Computed values

## a single Pt adatom at a close-packed step of Ta(110)
transition-state theory on PBEsol results
remark: the same calculation in r2SCAN+rVV10 missed its lab check on barriers
rate per path of descending the step by a hop (25 °C): 2e-08 s⁻¹
rate per path of descending the step by a hop (100 °C): 0.00019 s⁻¹
rate per path of descending the step by a hop (250 °C): 6.4 s⁻¹
rate per path of descending the step by a hop (400 °C): 2100 s⁻¹

## amorphous HfO2 on amorphous SiO2, Hf atom (bonded to 6 O at 1.98 to 2.20 Å; 3.7 Å from the defect's centre; 3.5 Å into the amorphous HfO2 from the interface) at interstitial H (charge +1; 4.0 Å into the amorphous HfO2 from the interface) in a stack
HSE06 ΔSCF results
remark: atoms' shifts narrowly missed their lab check; one small model of the interface; includes a wider rearrangement of the stack; the frozen core made Hf's shifts 21% too large in test molecules
core-level Hf 4f binding-energy shift (relative to the mean line inside the amorphous HfO2 without the defect): 0.14 eV

## wurtzite AlN (P63mc), Li on Al's site next to interstitial H, charge 0, spin 1/2, about Cs symmetry, nucleus: Al with 4 N at 1.88 to 1.90 Å, 4.63 Å from the atom with the most spin, mean of 2 alike
r²SCAN on HSE06 geometries results
remark: the isotropic part lacks core polarization
isotropic ²⁷Al hyperfine coupling a: -0.53 MHz
axial ²⁷Al hyperfine coupling b (A∥ = a + 2b): 1.30 MHz

## F-Si(100)(2×1) with one Si-F bond on each dimer atom, recoil ejection of SiF from the surface, whole-group recoil of SiF (3 Si-Si bonds to the surface, Si depth 1.51 Å below the highest atom), polar angle 50° from the outward normal, random unblocked azimuth, 1.18 nm² cell, 0 K
PBEsol on r²SCAN geometries results
remark: the same calculation in r2SCAN missed its lab check on differences between elements' cohesive energies
frozen-atom removal energy (to take neutral SiF far away with every atom frozen): 6.13 eV